r2SCAN+rVV10 run on triclinic Pb2CrI6 [P-1] finished: E_f = -0.67 eV atom⁻¹
r2SCAN+U+rVV10 run on cubic thallium manganese chloride finished: E_f = -1.47 eV atom⁻¹
r2SCAN run on trigonal KNb(CN)3 [P-3m1] finished: E_f = -0.02 eV atom⁻¹
PBE run on tetragonal TiTa2Os4RhB2 [P4/mbm] finished: E_f = -0.52 eV atom⁻¹
r2SCAN run on BaMn3NiP3 [P4/nmm] finished: E_f = -0.83 eV atom⁻¹
r2SCAN run on rhombohedral CaLuCuTe3 [R3m] finished: E_f = -1.27 eV atom⁻¹
r2SCAN+rVV10 run on hexagonal CsLaS2 [P6_3/mmc] finished: E_f = -2.15 eV atom⁻¹
r2SCAN+rVV10 run on K2Na8O5 [R-3m] finished: E_f = -1.32 eV atom⁻¹